Computed values

1. hydroxylated (-111) surface of monoclinic HfO2 with 2.3 terminal OH/nm² and 2.3 bridging OH/nm², band of the Hf-O stretch of OH bonded to Hf (one mode per cell) at the reacting site before the step O-H* + Si(nPr)Cl3 → O-Si(nPr)Cl2* + HCl, 1.3 nm² supercell: PBEsol (remark: such values missed their lab check in r2SCAN+rVV10; less sure, as it couples to atoms that were held) ω_harm 513 cm-1
2. silicon, pair made of a substitutional Al impurity and Ni in an interstitial position, charge -1, atom: Si with 3 Si at 2.34 to 2.38 Å, 1 Ni at 2.37 Å and 1 Al at 2.48 Å, 2.4 Å from the defect: PBEsol ΔSCF on r2SCAN geometries (remark: such values missed their lab check; one k-point can split like atoms by about 0.3 eV; the frozen core may make Si's shifts 10 to 20% too large) EB(Si 2p) − EB(Si 2p, perfect crystal) -0.67 eV
3. α-cristobalite SiO2(101) with 4.9 NH2 per nm², band of the C-C stretch of CH3 bonded to C (mixed with the N-C stretch of CH3 bonded to N; the higher in wavenumber of 2 such; 2 modes per cell) at the reacting site after the step N-H* + Hf(NEtMe)4 → N-Hf(NEtMe)3* + HNEtMe, 1.6 nm² cell: r2SCAN+rVV10 (remark: not checked against measurements; one of several forms of this termination; the product may have lower forms) out-of-plane IR intensity per cell 25 km/mol
4. initially bare Rh(100), after adsorbing 10.5 F per nm², reaction 1/2 F2(g) → F(surface), 1.15 nm² cell: RPBE//r2SCAN+rVV10 (remark: r2SCAN+rVV10 missed its lab check) coverage-averaged reaction energy, 0 → this coverage -2.26 eV, average reaction energy from 7.0 per nm² to this coverage -1.94 eV
5. ordered Hf0.5Zr0.5O2 (#7), pair made of a W substitutional on Hf and an Y substitutional on Zr, ordered alloy, lowest-energy configuration for each charge state: HSE06 (remark: the supercell may bias an open shell's anisotropy; not checked against measurements) algebraically smallest eigenvalue of Pij, the elastic dipole tensor, in the 0 charge state (positive if the crystal expands) 1.2 eV, intermediate eigenvalue of the elastic dipole tensor in charge state 0 (positive for lattice expansion) 2.3 eV, elastic dipole tensor, max. principal value (q = 0, > 0 for expansion) 5.7 eV
6. the reaction 1/2 [CoCl2]2(g) + 5/6 Si3H8(g) → CoSi2(s) + 1/2 SiCl4(g) + 10/3 H2(g): rev-vdW-DF2 (remark: this method missed its lab check, putting depositions too far uphill) reaction energy (electronic) -4.23 eV, reaction Gibbs energy at 200 °C with all gaseous species at partial pressures of 1 bar -5.20 eV, reaction Gibbs energy at 300 °C with all gaseous species at partial pressures of 1 bar -5.38 eV, reaction Gibbs energy at 400 °C with all gaseous species at partial pressures of 1 bar -5.55 eV
7. bare Ge(100) slab with p(2×2) dimer buckling, C atom (in C2H5; bonded to 3 H and C) of reacted AlEt3 (split into C4H10Al (on Ge) and C2H5 (on Ge)), adsorbate coverage of 0.78 per nm²: r2SCAN+rVV10 (remark: other products may be lower) internuclear distance of the carbon-hydrogen bond 1.09 Å, bonded C–C distance 1.52 Å, z − z(top heavy atom of the adsorbate-free surface) 1.6 Å
8. bare wurtzite ZnO(10-10), ordered monolayer of the thiol C6HF5S (R-SH → RS* + H*, R = pentafluorophenyl, H* on a surface anion), surface density 2.98 molecules per nm², 1 in each cell: rev-vdW-DF2 (remark: this kind of calculation missed its lab check) monolayer thickness (top atom of the uncoated surface to top atom of the molecules, excluding H) 6.1 Å
9. 4H-silicon carbide, pair made of a C antisite on the Si site and a Si antisite on the C site, 4H polytype, charge 0, on the Si site with 4 C at 1.88 to 1.89 Å and the C site with 4 Si at 1.88 to 1.90 Å, atom: Si with 1 C at 1.85 Å and 3 Si at 2.19 to 2.20 Å, part of the defect: r2SCAN ΔSCF (remark: such values missed their lab check; the frozen core may make Si's shifts 10 to 20% too large) Si 2p core-level shift with respect to the site-averaged pristine bulk value -2.38 eV, initial-state contribution to the Si 2p core-level shift relative to the average over Si sites in the perfect crystal -2.10 eV, final-state relaxation contribution to the Si 2p BE shift from the perfect-lattice Si site average -0.28 eV
10. second transition state in the aqueous cleavage of the Nb-N bond of NbO(OH)2-NHNbO(OH)2 (a cluster model of the oxidised surface of a nitride of Nb) by H2O2 (keeping its O-O bond), 3 further explicit waters, etchant at 1 mol/L, a path on which the metal first binds the new group; at this point: H transfer: B3LYP-D4/C-PCM modulus of the imaginary frequency ωi 154 cm-1
11. free-standing (101) slab of polar orthorhombic (Pca21) ZrO2 with 8 cation layers, P ∥ c, 3 NH3(ads) per face, 37 Å² cell: r2SCAN+rVV10 (remark: not checked against measurements; it may have no barrier to the lower form; only metastable) expansion (+) or contraction (−) of the 5–6 cation layer spacing relative to bulk (numbering starts at the face the polarization points toward) 2.0 %
12. aluminum nitride, pair made of a Be substitutional on Al and a S substitutional on N, charge state 0: r2SCAN (remark: such values missed their lab check) initial-state N 1s core-level binding-energy shift relative to the perfect crystal, averaged over 3 atoms 2.2 Å from the defect center -0.39 eV, initial-state chemical shift of the nitrogen 1s binding energy for one atom 3.0 Å from the centre of the defect, referenced to the perfect lattice -0.12 eV, initial-state chemical shift of the nitrogen 1s binding energy for one atom 5.4 Å from the centre of the defect, referenced to the perfect lattice 0.24 eV
13. OH- and NH-covered beta-phase Si3N4(0001) (6.0 and 6.0 per nm², respectively), intact adsorbed WF6, adsorbate coverage of 0.67 per nm²: r2SCAN on r2SCAN+rVV10 geometries (remark: the surface is metastable, as it has a lower form; a bond of the surface opens) vacuum level with the adsorbate relative to that of the adsorbate-free surface 0.49 eV
14. indium gallium zinc oxide (#160), Au substitutional on In, ordered model, q = 0, orientational average: r2SCAN + T-matrix and Boltzmann transport (remark: this method missed its lab check; the real, disordered material conducts heat much less well) n_defect for a 10% reduction in κL at 300 K 5.9e+19 per cm³
15. Si-O bond breaking by H2O, with assistance from H3PO4, in the water-solvated SiF3-OSi(OSiH3)3 cluster model of SiO2, 3 additional explicit water molecules, 1 M etchant, associative mechanism: PBE0-D3(BJ)/SMD//B3LYP-D4 (remark: this method missed its lab check) ΔG of the reactant complex vs. separated reactants (25 °C) 20.1 kJ mol⁻¹, ΔG of the first intermediate (adduct) vs. separated reactants at 25 °C 6.7 kJ mol⁻¹, G(TS2) − G(separated reactants) for H transfer at 25 °C 11.6 kJ mol⁻¹, Gibbs free energy of the second intermediate (adduct) relative to the separated reactants at 25 °C 1.9 kJ mol⁻¹, free energy of the Si–O bond-breaking transition state TS4 relative to the isolated reactants at 25 °C 34.2 kJ mol⁻¹, ΔGPC relative to isolated reactants (T = 25 °C) 29.7 kJ mol⁻¹
16. a-Al2O3 with an areal fluorine density of 7.2×10¹⁴ cm⁻², ligand transfer F* + SiHCl(CH3)2 → Cl* + SiHF(CH3)2, which hands Cl to a top Al atom (originally bonded to 2 O and 2 F), surface unit cell of 1.11 nm²: HSE06-D3(BJ)//r2SCAN+rVV10 (remark: not checked against measurements; one patch of a glass that a learned potential made; the surface is metastable, as it has a lower form) energy of the most stable bound state found, relative to the separated reactants -1.33 eV, reaction energy from the most strongly bound state found to the separated products 1.16 eV
17. HF/ZrSi2(021) (c < a < b setting, Si-terminated): RPBE//rev-vdW-DF2 (remark: the same calculation in rev-vdW-DF2 missed its lab check on binding energies) harmonic-oscillator adsorption free energy at 10 Pa, 200 °C 0.87 eV, harmonic-oscillator adsorption free energy at 10 Pa, 300 °C 1.09 eV, harmonic-oscillator adsorption free energy at 10 Pa, 400 °C 1.30 eV
18. Al2=O• dangling bond near the a-Al2O3/1L WSe2 interface, 1.3 Å into the amorphous Al2O3 from interface 1, total charge 0, reaction: O-H → bare O + H on a nearby anion: RPBE (remark: one path at one site in one model; may include a change elsewhere in the stack; not checked against measurements) activation energy of the forward reaction 0.57 eV, backward barrier 0.45 eV, EFS − EIS 0.12 eV
19. As-on-Ga substitution close to the HfO2/GaAs(110) heterointerface, interface 2 (lower GaAs (110) vs HfO2), 4.9 Å into GaAs, site with 4 As bonds: r2SCAN (remark: one site in one model; one charge is only metastable; the same calculation in HSE06 missed its lab check) thermodynamic charge-state transition energy (0/-1) from the valence band top of GaAs 1.31 eV, thermodynamic charge-state transition energy (0/-2) from the valence band top of GaAs 1.02 eV
20. a 4-atom Sb cluster on monolayer 1T-SnS2, lowest heaped or upright form: r2SCAN+rVV10 d_min(Sb-Sb) in the cluster 2.82 Å, d_min to surface S 3.78 Å, sum of the Bader charges of the cluster atoms 0.12 e, cluster net spin magnetic moment from Hirshfeld analysis 0.0 μB, cluster adhesion energy referenced to the unrelaxed gas-phase cluster in its supported shape (positive means bound) 0.49 eV
21. reaction Ti(CH3)2(Cp)* → Ti(CH3)(Cp)* + CH3* on Si/Ti-terminated C54-TiSi2(131) (axes a < b < c): RPBE//rev-vdW-DF2 (remark: this method puts whole depositions too far uphill) energy of reaction with all species adsorbed separately -0.57 eV
22. interstitial O near the Al2O3/GaAs(001) interface, the GaAs being Ga-terminated, 0.7 Å into the GaAs from interface 2, the lower cation-terminated (001) face of GaAs against Al2O3, bonded to 4 Al at charge 0, bonded to 2 Al at charge -2, Fermi level at the VBM of GaAs, against O2 molecules: r2SCAN (remark: one site in one model; the defect moves or rebonds away from this site; not checked against measurements) E_form(q = 0) -1.79 eV
23. antipolar Pbca Hf0.5Zr0.5O2 co-doped with 3.12% Y on the cation sublattice and 1.56% F on the anion sublattice, no applied stress, one SQS realization with cell contents Zr16Hf15YO63F: PBEsol (remark: not checked against measurements) energy difference from the polar Pca2_1 phase, E − E(Pca2_1) -12.3 meV per formula unit
24. the reaction Ni(Me-amd)2* → Ni(CH3NC(CH3)NCH2)(Me-amd)* + H* on Ni/Si-terminated NiSi(111) precovered with 2.6 Si per nm², 1.54 nm² cell, Me-amd: N,N'-dimethylacetamidinate: optB88-vdW//rev-vdW-DF2 (remark: the same calculation in rev-vdW-DF2 missed its lab check on clean surfaces' barriers; the saddle has no imaginary mode on a rigid slab; DFT didn't follow the whole path) saddle-point energy with respect to the gaseous reactant -1.45 eV